Calculated properties

crystal	space group	system	method	remark	result
orthorhombic PtNiCo2	#63	-	r2SCAN	-	volume 12.0 Å^3/atom
triclinic ReFe3O8	#1	(01-2) surface plane	r2SCAN	may be polar	surface energy 0.53 J/m^2
orthorhombic zirconium(IV) nitride	-	-	r2SCAN	-	E_form -1.77 eV atom⁻¹
trigonal V2TiO4	#164	-	the RPA on the spins' coupling (on r²SCAN+U's orbitals)	-	energy of antiparallel relative to parallel spins in the random phase approximation -241 meV per magnetic atom
monoclinic SrSb2	#11	-	HSE06 with spin-orbit coupling	-	ΔEg (smallest vertical gap minus band gap, HSE06 with SOC) 0.07 eV; Eg(HSE06) − Eg(HSE06+SOC) -0.07 eV
triclinic SiB2O5	#2	non-spin-polarized	r²SCAN+rVV10	-	E_form -2.69 eV atom⁻¹
TbV4Fe8	I4/mmm	-	r2SCAN	-	bulk modulus 134 GPa
rhombohedral CrAlO3	#148	-	derived from the RPA on the spins' coupling (on r²SCAN+U's orbitals)	-	RPA stabilization energy of the lowest antiferro- or ferrimagnetic order over FM 73 meV per magnetic atom